tetragonal ScGeTaO6 [P42nm]
functional: r2SCAN
single-crystal elastic constant C13: 147.8 GPa
single-crystal elastic constant C33: 493.3 GPa
single-crystal elastic constant C44: 107.2 GPa
VRH Poisson's ratio: 0.283
longitudinal sound velocity vl (polycrystalline): 7.563 km s⁻¹
speed of sound (shear waves, polycrystal): 4.162 km s⁻¹

Ca2BiNbO6 [C2/m]
functional: GLLB-SC
directionally averaged hole effective mass (harmonic mean): 0.615 mₑ

rhombohedral CdSb2S4 [R-3m]
functional: rev-vdW-DF2
V/N: 23.2 Å³/atom

monoclinic Ti2VMoC4 [C2/m]
functional: r2SCAN+D3(BJ)
density of states within about 0.2 eV of the Fermi energy: 0.383 states/eV per atom

hexagonal LaPd3 [P63/mmc]
functional: LDA
density of states within about 0.4 eV of the Fermi energy: 0.438 states/eV per atom

Ag2AsF8 [C2/m]
functional: HSE06+D3(BJ)
calculated VBM–CBM gap: 0.00 eV

NiPd2Fe [P4/mmm], +2% biaxial strain in the (001) plane
functional: PBEsol
V/N: 13.1 Å³/atom

monoclinic IrN2 [P21/c]
functional: GLLB-SC
directionally averaged hole effective mass (harmonic mean): 0.374 mₑ

monoclinic Bi2YS4Cl [C2/m]
functional: vdW-DF-cx
directionally averaged hole effective mass (harmonic mean): 0.698 mₑ

monoclinic BaCaCo2O8 [C2], on the lattice of BaCaIr2O8
functional: SOGGA
remark: doubtful: the gap is so narrow that the bands may be crossed or inverted
calculated VBM–CBM gap: 0.02 eV

Rb3KCu2As2 [Pm]
functional: r2SCAN
V/N: 30.3 Å³/atom

ZnZrPd2 [P63/mmc]
functional: LDA
formation enthalpy: -0.72 eV per atom